Simulation summary

Calculations on RbNdF4 (R-3m) (element: F, temperature: 800, vacancies: 0) with PET-OMat corrected by r2SCAN+U, by classical dynamics yield a log₁₀ of the MD-simulated 800 K F self-diffusivity D* (defect-free lattice, DFT-corrected machine-learning potential, may be an upper limit) of -6.15 cm²/s and a logarithm of the fluorine ion conductivity (or its upper limit) in the pristine crystal at 800 K of -0.95 log₁₀ of S/cm.
With PET-OMat corrected by r2SCAN+U, by classical dynamics, we obtain for Cs2RbCuF6 (Fm-3m) (remark: an upper limit) a log₁₀ of the MD-simulated 800 K F self-diffusivity D* (defect-free lattice, DFT-corrected machine-learning potential, may be an upper limit) of -8.50 cm²/s and a logarithm of the fluorine ion conductivity (or its upper limit) in the pristine crystal at 800 K of -3.67 log₁₀ of S/cm.
With PET-MAD corrected by r2SCAN+U, by classical dynamics, we obtain for RbBaBiF6 (Cm) (element: F, temperature: 800, vacancies: 0) a log₁₀ of the MD-simulated 800 K F self-diffusivity D* (defect-free lattice, DFT-corrected machine-learning potential, may be an upper limit) of -5.04 cm²/s, a logarithm of the fluorine ion conductivity (or its upper limit) in the pristine crystal at 800 K of 0.07 log₁₀ of S/cm and an Ea for F diffusion (perfect lattice, DFT-corrected MLIP-MD) of 0.26 eV.